Computed values

At the rev-vdW-DF2 level, the band of the O-H stretch of hydrogen-bonded OH bonded to Si (the 3rd highest in wavenumber of 3 such; one mode per cell) at the reacting site after the step O-H* + SiMe3(NC4H8) → O-SiMe2(NC4H8)* + CH4 on amorphous SiO2 with 4.1 OH per nm² (1.5 nm² cell) (remark: one small patch, and a learned potential made the glass; the product may have lower forms) shows a mean length of the stretching bonds of 1.071 Å.